Calculated properties

* KNa2P (potassium sodium phosphide) in R3m: PET-MAD-S 1.6 (machine-learned potential) single-crystal elastic constant C44 4.77 GPa, Poisson's ratio (Voigt–Reuss–Hill average) 0.239, polycrystalline longitudinal elastic wave velocity v_l 4.357 km/s, transverse sound velocity v_t of the polycrystalline aggregate 2.550 km/s, Θ_D (elastic) 268.7 K
* SrLa2TiO6 in R-3: SevenNet-0 (machine-learned potential) single-crystal elastic constant C44 30.73 GPa, Poisson's ratio (Voigt–Reuss–Hill average) 0.291, polycrystalline longitudinal elastic wave velocity v_l 5.119 km/s, transverse sound velocity v_t of the polycrystalline aggregate 2.780 km/s, Θ_D (elastic) 373.2 K
* Mg2Sc3Ag in P4/mmm: PET-OMat-S (machine-learned potential) single-crystal elastic constant C44 43.32 GPa, Poisson's ratio (Voigt–Reuss–Hill average) 0.302, polycrystalline longitudinal elastic wave velocity v_l 4.886 km/s, transverse sound velocity v_t of the polycrystalline aggregate 2.602 km/s, Θ_D (elastic) 308.3 K
* Ga4P2AsSb in P3m1: PBEsol single-crystal elastic constant C44 32.81 GPa, Poisson's ratio (Voigt–Reuss–Hill average) 0.262, empirical-model Hv 5.851 GPa, polycrystalline longitudinal elastic wave velocity v_l 4.945 km/s, transverse sound velocity v_t of the polycrystalline aggregate 2.809 km/s, Θ_D (elastic) 328.3 K
* CaCd5 in P6/mmm: PET-OMAD-S (machine-learned potential) single-crystal elastic constant C44 23.97 GPa, Poisson's ratio (Voigt–Reuss–Hill average) 0.292, polycrystalline longitudinal elastic wave velocity v_l 3.498 km/s, transverse sound velocity v_t of the polycrystalline aggregate 1.895 km/s, Θ_D (elastic) 220.8 K
* Nb-Re-Zn compound Nb2ReZn in P4/mmm: PET-OMat-S (machine-learned potential) single-crystal elastic constant C44 91.16 GPa, Poisson's ratio (Voigt–Reuss–Hill average) 0.339, polycrystalline longitudinal elastic wave velocity v_l 4.914 km/s, transverse sound velocity v_t of the polycrystalline aggregate 2.424 km/s, Θ_D (elastic) 318.2 K
* Mg2HgZn2O5 (magnesium mercury zinc oxide) in R3m: MACE-MPA-0 (machine-learned potential) single-crystal elastic constant C44 24.86 GPa, Poisson's ratio (Voigt–Reuss–Hill average) 0.355, polycrystalline longitudinal elastic wave velocity v_l 5.101 km/s, transverse sound velocity v_t of the polycrystalline aggregate 2.415 km/s, Θ_D (elastic) 341.3 K
* YTiSe in P4/nmm: MACE-MPA-0 (machine-learned potential) single-crystal elastic constant C44 42.86 GPa, Poisson's ratio (Voigt–Reuss–Hill average) 0.257
* Ti-Cu-Al compound TiCu4Al3 in P4/mmm: PET-OMat-S (machine-learned potential) single-crystal elastic constant C44 86.56 GPa, Poisson's ratio (Voigt–Reuss–Hill average) 0.314, polycrystalline longitudinal elastic wave velocity v_l 5.771 km/s, transverse sound velocity v_t of the polycrystalline aggregate 3.006 km/s, Θ_D (elastic) 420.5 K
* Cd2HgMnS4 in R3m: PET-OMat-S (machine-learned potential) (remark: not the ground state) single-crystal elastic constant C44 14.75 GPa, Poisson's ratio (Voigt–Reuss–Hill average) 0.355, polycrystalline longitudinal elastic wave velocity v_l 3.913 km/s, transverse sound velocity v_t of the polycrystalline aggregate 1.856 km/s, Θ_D (elastic) 211.8 K
* Nb-Ti-Mo compound Nb2TiMo4 in R3m: SevenNet-l3i5 (machine-learned potential) single-crystal elastic constant C44 39.36 GPa, Poisson's ratio (Voigt–Reuss–Hill average) 0.416, polycrystalline longitudinal elastic wave velocity v_l 5.408 km/s, transverse sound velocity v_t of the polycrystalline aggregate 2.055 km/s, Θ_D (elastic) 272.4 K
* Sr-Cu-Al compound SrCu2Al3 in P6/mmm: SevenNet-l3i5 (machine-learned potential) single-crystal elastic constant C44 33.99 GPa, Poisson's ratio (Voigt–Reuss–Hill average) 0.323, polycrystalline longitudinal elastic wave velocity v_l 4.999 km/s, transverse sound velocity v_t of the polycrystalline aggregate 2.559 km/s, Θ_D (elastic) 323.6 K